| compound | symmetry | method | result |
|---|---|---|---|
| C$_2$TcTi | P6$_3$/mmc | r2SCAN | density ρ 7.13 g/cm^3; cohesive energy 6.92 eV/atom; density of states at the Fermi energy 0.592 per eV per atom |
| BaThAlP3 | Cmcm | r2SCAN+rVV10 | net spin moment 0.00 Bohr magnetons per atom |